First-principles data

When the silicon interstitial in TaZr2C3 in I4/mmm, tetragonal is calculated with r2SCAN meta-GGA, the single-atom silicon binding energy in the host is -5.11 eV, the V(host + one Si atom) − V(host) is 17.9 Å^3 and the change in total magnetization of the cell upon insertion of one Si atom is 0.00 μ_B.
We ran HSEsol on AlGa7Mg16Ag8Te32 in I-42m, tetragonal and found that its calculated Eg^SOC is 1.92 eV, its crystallographic density Dx is 4.83 g/cm3 and its energy relative to the most stable decomposition products is 11 meV atom⁻¹.
We ran r2SCAN meta-GGA on TmPdSn in Pnma and found that its crystallographic density Dx is 10.23 g/cm3, its energy relative to the most stable decomposition products is 15 meV atom⁻¹ and its N(EF) is 0.39 per eV per atom.
When the (01-12) surface plane of Rh3Sr2Ge in R-3m, rhombohedral is calculated with r2SCAN meta-GGA, the surface energy σ is 1.06 J/m².